DFT results

IrSi₂Ti₂ in P4/mbm by DFT (PBEsol) -> E_form -0.97 eV atom⁻¹
Cd₂PtY₃ in P3̄m1 by DFT (PBEsol) -> E_form -0.62 eV atom⁻¹
ferric selenide in R3̄c by TPSS (remark: doubtful: it includes the strain energy of another functional's geometry) -> E_form -0.23 eV atom⁻¹
ordered SnSe₀.₇₅S₀.₂₅ in C2 by HSE06 hybrid DFT -> E_form -0.22 eV atom⁻¹